Simulation summary

| Compound | System | Method | Remark | I_IR per cell (E ⊥ surface) [km/mol] |
|---|---|---|---|---|
| low-cristobalite SiO2(101) (single-silanol coverage: 4.9 nm⁻²) | band of the O-H stretch of weakly hydrogen-bonded OH bonded to Si (2 modes per cell) at the reacting site before the step O-HfCl3* + MeNH2 → O-HfCl2(NHMe)* + HCl (earlier: HfCl4 binds at O-H and loses Cl as HCl), 1.6 nm² cell | r²SCAN+rVV10 | not checked against measurements | 82 |